Simulation summary

La₄Ag₃Au (space group P4/mmm), external pressure of 1 GPa
functional: BEEF-vdW
density of states within about 0.2 eV of the Fermi level: 1.169 states/eV per atom

ZrCu2Sn (space group P63/mmc)
functional: MACE-MPA-0 (machine-learned potential)
volume: 17 Å³/atom

BaSrIn2 (space group R3m)
functional: WC
remark: without LO-TO splitting
highest zone-center phonon: 143 cm-1

MnNi5 (space group Cmmm)
functional: DFT (LDA)
density of states within about 0.2 eV of the Fermi level: 1.364 states/eV per atom
spin polarisation near the Fermi level: -9.28 %
largest spin moment on one atom: 2.789 μB

Ta2W5 (space group C2/m), +1% biaxial strain in the (001) plane
functional: CHGNet 0.3.0 (machine-learned potential)
energy relative to the unstrained cell: 1.674 meV/atom
mean in-plane stress, positive in tension: 1.668 GPa

Y₂InC (space group P6₃/mmc)
functional: SevenNet-l3i5 (machine-learned potential)
bulk modulus: 77 GPa

fluorite-type NiSi₂, biaxially strained by +1.5% in the (001) plane
functional: DFT-r2SCAN
calculated band gap: 0.0 eV

InB₆N₄As₃ (space group Imm2), (010) in-plane biaxial strain of -2.4%, no out-of-plane cell relaxation
functional: PET-OMAD-S (machine-learned potential)
energy relative to the unstrained cell: 18.57 meV/atom
mean in-plane stress, positive in tension: -12.80 GPa